Simulation summary

| Crystal | Space group | Functional | Result |
|---|---|---|---|
| Tl₂₄SrHg₇Br₄₀ | I-4m2, No. 119 | HSEsol | calculated band gap 2.60 eV |
| SrSiTeO6 | P312 | r²SCAN+rVV10 | net magnetic moment μ 0.00 μB/atom |